Simulation summary

1. HfZr2Ga2 (P4/mbm, tetragonal): DFT (r2SCAN) calculated bandgap energy 0.00 eV
2. Zr5NO2, (110) film, about 10 Å thick (on the ordered crystal's own axes), with Se for the outermost O: hybrid DFT (HSE06) WF 3.37 eV
3. HgGeSe (P21/m), (010) surface, 5.9 Å film: DFT (LDA) calculated bandgap energy 0.90 eV
4. RbCuTe3 (C2/c), (001) surface, 11.5 Å film: optB88-vdW (remark: doubtful) WF 4.80 eV
5. Ta2Ni2GeSi (Pmc2_1, orthorhombic), Al_Si, 1 in 4: optPBE-vdW (remark: doubtful: it includes the strain energy of another functional's geometry) energy of substitution 0.79 eV
6. MgRh2Zn3 (010) surface (P2_1/m, monoclinic), 6.0 Å film: DFT (r2SCAN) mean nearest-neighbor separation 2.544 angstrom, distance between the top and bottom atomic planes of the slab 4.286 angstrom, minimum distance between any two atoms 2.488 angstrom
7. GaAlAsSb (R3m), (11-20) surface, 6.3 Å film: r²SCAN+D4 ionization potential (IP) 5.19 eV
8. MoSn2O6 (001) surface (P4_2/mnm, tetragonal), 9.7 Å film: hybrid DFT (HSE06) (remark: doubtful: this k-mesh is coarse for a metal) ionization potential (IP) 6.58 eV
9. Ta4FeCo (I422, tetragonal): HISS calculated bandgap energy 0.00 eV
10. Sr4PbSe5 (I4/m), neutral Pb-on-Sr antisite, 30-atom cell, from the pure elements: DFT (LDA) (remark: doubtful: it includes the strain energy of another functional's geometry) formation energy E_f 3.27 eV
11. SrNiGe2 (100) surface (Cmmm, orthorhombic), 8.3 Å film: hybrid DFT (HSE06) calculated bandgap energy 0.00 eV
12. WAlO4 (010) surface (Cmmm, orthorhombic), 6.6 Å film: DFT (r2SCAN) WF 5.29 eV
13. Pb4CdS5 (I4/m, tetragonal): HISS calculated bandgap energy 1.64 eV
14. FrLuS2 (P63/mmc), (11-20) surface, 4.0 Å film: HSE12 calculated bandgap energy 4.08 eV
15. Fe3SnGe (10-11) surface (R-3m, rhombohedral), 17.0 Å film: DFT (r2SCAN) N(E) within ~0.2 eV of E_F 0.519 states/eV per atom, spin polarization near E_F -22.90 %, largest atomic spin magnetic moment 2.969 μB
16. Pd2In3 (P-3m1, trigonal): MS2 N(E) within ~0.4 eV of E_F 0.273 states/eV per atom
17. Sc3Cu6Ga5 (C2/m, monoclinic), neutral V_Cu (next to 5 Cu, 4 Ga and 2 Sc), 28-atom cell, from the pure elements: SOGGA (remark: doubtful: it includes the strain energy of another functional's geometry) formation energy E_f 1.33 eV
18. Zr2Sc16As6P9S3 (P1), far pair: DFT (r2SCAN) (remark: doubtful: the reference from which the result counts may be unsound) pairwise interaction energy ΔE_int (positive = repulsive) -0.104 eV
19. gadolinium tetraboride (P4/mbm, tetragonal), Zr_Gd, 1 in 8: MS-PBEl N(E) within ~0.4 eV of E_F 0.129 states/eV per atom, spin polarization near E_F -17.83 %, total spin magnetic moment of the cell 48.73 μB, largest atomic spin magnetic moment 6.821 μB
20. Y4PdAg2Ga (R-3m), (10-10) surface, 5.8 Å film: DFT (r2SCAN) N(E) within ~0.2 eV of E_F 0.829 states/eV per atom
21. MgVO3 (Cmcm), P substituting for Mg, 1 in 6: DFT (r2SCAN) lattice parameter a 5.262 angstrom, b lattice parameter 10.00 angstrom, lattice constant c 5.258 angstrom, average bond length at the dopant site (5 nearest neighbors) 2.129 angstrom, relative change in volume per atom -0.465 %
22. Y2NiAl4Si2 (C2/m, monoclinic): DFT (LDA) N(E) within ~0.4 eV of E_F 0.336 states/eV per atom
23. Hf6CoGa2 (P-62m), Mo substituting for Hf (13-fold site), 5.56% Mo: optPBE-vdW N(E) within ~0.4 eV of E_F 0.953 states/eV per atom
24. TiAl3N4 (I4/mmm, tetragonal), neutral V_Al (site 1 of 2), 40-atom cell: DFT (r2SCAN) average outward breathing displacement of the defect's nearest neighbours 0.131 angstrom, displacement d_max of the most displaced host atom 0.132 angstrom
25. Co3Ni2Ag (P-6m2, hexagonal): EAM (force field) elastic stiffness coefficient c44 38.43 GPa, Hill-averaged Poisson ratio 0.350, polycrystalline longitudinal elastic wave velocity v_l 4.725 km s⁻¹, shear sound speed (polycrystalline) 2.272 km s⁻¹, Debye temperature derived from elastic moduli 329.9 K
26. Fe2Ga3 (0001) surface (P-3m1, trigonal), 14.6 Å film: hybrid DFT (HSE06) N(E) within ~0.2 eV of E_F 0.308 states/eV per atom, spin polarization near E_F -16.23 %, largest atomic spin magnetic moment 3.015 μB
27. NbPt3 (P2_1/m, monoclinic), Cd_Nb (site 2 of 2), 1 in 8: DFT (r2SCAN) energy of substitution 1.93 eV
28. CdSbTe2Cl (C2/m, monoclinic): HISS V/N 31.9 Å³/atom
29. Ta3Nb2V2N7 (P3m1, trigonal), Bi_Ta (site 3 of 3), 8.33% Bi: DFT (r2SCAN) lattice parameter a 2.907 angstrom, lattice constant c 19.81 angstrom, average bond length at the dopant site (6 nearest neighbors) 2.389 angstrom, relative change in volume per atom 1.397 %
30. Ba2IrO3 (Immm, orthorhombic): hybrid DFT (HSE06) N(E) within ~0.2 eV of E_F 0.225 states/eV per atom
31. Y2IrGa (P4/mmm, tetragonal), neutral N_i, 32-atom cell, from the pure elements: DFT (r2SCAN) formation energy E_f -1.91 eV
32. AuSnAs (C2, monoclinic): DFT (r2SCAN) lattice parameter a 7.836 angstrom, b lattice parameter 6.534 angstrom, lattice constant c 6.646 angstrom, crystal density 8.578 g/cm³, mean nearest-neighbor separation 2.554 angstrom, cell angle beta (conventional cell) 117.3 degrees